Formula & System & Functional & Remark & Shortest nonbonded distance from adsorbate Cl to surface Ge [Å] & Largest change in Si-Cl bond length on adsorption [Å] \\
\hline
SiCl4 on clean Ge(100)-p(2×2) with buckled dimers & molecular adsorbate, areal density 0.78 nm⁻² & r2SCAN+rVV10 & at best metastable, as a reacted form is lower in r2SCAN+rVV10 & 3.37 & 0.010 \\